First-principles data

The (001) face of ferropseudobrookite (ferrous dititanate) (10.0 Å film) was studied in HISS, where its theoretical electronic band gap equals 3.17 eV.
A neutral Cu vacancy in YbCuSb (P6₃/mmc) (24-atom cell, from the pure elements) was studied in PBEsol, where its formation enthalpy equals -0.08 eV.
The (010) surface of YHf5N6 (C2/m) (4.8 Å film) was studied in HSEsol (remark: doubtful: it includes the strain energy of another functional's geometry), where its surface energy per unit area equals 3.62 J/m^2.
Within HISS, the (100) face of Na₂SrCoO₄ (I4̄) (11.4 Å film) is found to have a theoretical electronic band gap of 3.19 eV.
Within LDA, the (100) surface of PdAg8 (I4/mmm) (8.6 Å film) is found to have a workfunction of 4.34 eV.
Within PBEsol, a neutral Y vacancy (next to 3 Ge and 3 Se) in ordered Y₃GeSe₁.₅S₀.₅ (P1̄) (36-atom cell, from the pure elements) (remark: doubtful) is found to have a formation enthalpy of 3.92 eV.
Within r2SCAN, the (001) face of TiGa₂ (I4₁/amd) (6.0 Å film) is found to have a surface energy per unit area of 1.38 J/m^2.
The (001) face of zinc(II) oxide (Pbca) (8.4 Å film) was studied in r2SCAN, where its surface energy per unit area equals 1.25 J/m^2.
Within HSE06, MgPbSnSe₃ (P3m1) is found to have a theoretical largest Eg near the Fermi energy of 0.557 eV and a theoretical highest occupied to lowest unoccupied eigenvalue gap of 0.557 eV.
Within SOGGA, Pt₂Au₁₉Cu₁₄ (P1̄) (middle pair) (remark: doubtful: it includes the strain energy of another functional's geometry) is found to have a pair interaction energy (negative = attractive) of 0.047 eV.
Within r2SCAN, HfZrTiNi₄P₄ (Pm) (remark: doubtful: the average over energy may be far from the value at the Fermi level itself, and can even change the other way) is found to have a mean density of states in a window of roughly ±0.4 eV centred on EF of 0.350 states/eV per atom.
Within PBEsol, Co₃PdNi₆ (P2₁/m) is found to have a mean density of states in a window of roughly ±0.4 eV centred on EF of 1.214 states/eV per atom, a spin polarization around the Fermi energy of -64.57 %, a Hill shear modulus of 106.2 GPa, an isotropic Young's modulus in the Voigt–Reuss–Hill (VRH) scheme of 276.1 GPa, a largest single-site spin moment (m_max) of 1.773 μ_B and a Poisson's ratio (Hill) of 0.299.